First-principles data

According to HSE06-D3//r2SCAN+rVV10, BCl3 on F/H-terminated AlN(10-10) (one F atop every surface Al, one H atop every surface N) (coverage 1.08 per nm², intact) (remark: not checked against measurements; at best metastable, as a reacted form is lower in r2SCAN+rVV10) has an adsorption energy (negative if bound) of -0.51 eV.

According to LDA, a coherent periodic TiO2/SiO2 multilayer in the anatase structure with (001)-oriented layers (5 and 1 cation planes in turn, stress-free, space group C2, the ideal anatase cell's axes a ≤ b) (remark: the same calculation in PBEsol on the r2SCAN+rVV10 structure missed its lab check; functionals give different space groups) has an optical permittivity along a of 6.21, an optical permittivity along b of 6.21 and an optical permittivity along c of 5.81.

According to transition-state theory on rev-vdW-DF2//r2SCAN+rVV10, the reaction O-Zr(NEtMe)(OH)2* + H2O → O-Zr(OH)3* + HNEtMe (co-reactant's ligand exchange; following O-H* + Zr(NEtMe)4 → O-Zr(NEtMe)3* + HNEtMe and then O-Zr(NEtMe)3* + H2O → O-Zr(NEtMe)2(OH)* + HNEtMe and then O-Zr(NEtMe)2(OH)* + H2O → O-Zr(NEtMe)(OH)2* + HNEtMe; the grafted Zr is bonded to one O and one OH of the surface) on α-cristobalite SiO2(101) with a single-silanol density of 4.9 nm⁻² (1.63 nm² cell) (remark: r2SCAN+rVV10 missed its lab check on barriers) has a log10 of the rate constant of crossing the barrier in s⁻¹ (from the adsorbed state, 100 °C) of 11.3, a log10 of the rate constant of crossing the barrier in s⁻¹ (from the adsorbed state, 200 °C) of 11.4, a log10 of the rate constant of crossing the barrier in s⁻¹ (from the adsorbed state, 300 °C) of 11.4 and a log10 of the rate constant of crossing the barrier in s⁻¹ (from the adsorbed state, 400 °C) of 11.5.

According to optB88-vdW//rev-vdW-DF2, the reaction Ni(iPr-amd)2* → Ni(CH3CH(CH3)NC(CH2)NCH(CH3)CH3)(iPr-amd)* + H* on Ni/Si-terminated NiSi(111) precovered with 0.6 iPr-amd per nm² (1.54 nm² cell, iPr-amd: N,N'-diisopropylacetamidinate) (remark: the same calculation in rev-vdW-DF2 missed its lab check on clean surfaces' barriers; the surface itself rearranges) has an activation barrier from the adsorbed reactant of 1.50 eV.

According to HSE06, the Au–Te complex (Au_Si–Te_Si) in diamond cubic Si in Fd-3m, no. 227 (charge +1, spin 1, about C3v symmetry, nucleus: Au with 3 Si at 2.40 Å and 1 Te at 2.74 Å, part of the defect and with the most spin) (remark: transition-metal guests' couplings missed their lab check; the ground state is unsure; the orbital term is left out, and may be large) has a principal ¹⁹⁷Au hyperfine value (smallest in size) of -41.6 MHz, a principal ¹⁹⁷Au hyperfine value (middle in size) of -41.6 MHz, a principal ¹⁹⁷Au hyperfine value (largest in size) of -75.9 MHz and a core-polarization part of the isotropic ¹⁹⁷Au hyperfine coupling of -2.83 MHz.

According to HSE06-D3(BJ)//r2SCAN+rVV10, the reaction Zr(OH)* + F* + H2O(g) → Zr(OH)2* + HF(g) at the added Zr atom (originally bonded to 6 F) on β-ZrF4(100) bearing one additional ZrF4 unit (1.54 nm² cell) (remark: not checked against measurements) has a reaction energy of the ligand's uptake of 0.13 eV.

According to PBEsol, Ti30Al45C25 in the amorphous state (melt-quenched) (remark: some light atoms bonded to each other; a learned potential made the glass) has a shortest distance from C to the nearest C of 1.37 Å, a shortest distance from C to the nearest Ti of 1.94 Å, a shortest distance from C to the nearest Al of 1.92 Å, a shortest distance from Ti to the nearest Ti of 2.70 Å, a shortest distance from Ti to the nearest Al of 2.51 Å and a shortest distance from Al to the nearest Al of 2.50 Å.

According to RPBE//rev-vdW-DF2, MoI4 adsorbed on Si-terminated Mo3Si(110) precovered with 7.4 Cl per nm² (1.35 nm² cell) (remark: the same calculation in rev-vdW-DF2 missed its lab check on clean surfaces; the layer rearranges into a higher form than its reference, and a lower one may exist; it may split as it lands; it binds differently on the clean surface) has a change in adsorption energy from the clean surface (positive if weaker) of 2.65 eV.

At the r2SCAN+rVV10//rev-vdW-DF2 level, CH3* → CH2* + H*, Al/Cu-terminated θ-CuAl2(101) (remark: the same calculation in rev-vdW-DF2 missed its lab check) shows an activation barrier from the adsorbed reactant of 1.33 eV.

At the HSE06 on r2SCAN geometries level, a Ga atom (bonded to 4 O at 1.81 to 1.86 Å) in Ga2O3 (amorphous) (defect-free, quenched sample 7) (remark: such values missed their lab check; a learned potential made the glass) shows a quadrupole coupling C_Q of ⁷¹Ga of 17.3 MHz.

At the HISS level, fluorine interstitial near the heterointerface of an amorphous HfO2 film on amorphous InGaZn4O7 (4.6 Å into the amorphous HfO2 from interface 1, bonded to 2 Hf at charge +1, bonded to 3 Hf at charge -1) (remark: one site in one model; a metastable level in HSE06; includes a wider rearrangement of the stack; the same calculation in HSE06 missed its lab check) shows a transition level above valence band of amorphous InGaZn4O7 (0/-1) of 1.76 eV.

At the HSE06 on r2SCAN+rVV10 geometries level, indium-doped HfO2, antipolar orthorhombic phase (Pbca), 6.25% of cation sites doped, 1.56% of oxygen sites vacant as compensation (clamped to the polar phase's (001) plane at -2% biaxial strain, in its own lowest orientation, one quasi-random Hf30In2O63 cell) (remark: not checked against measurements) shows a calculated band gap (counting any defect levels) of 5.2 eV.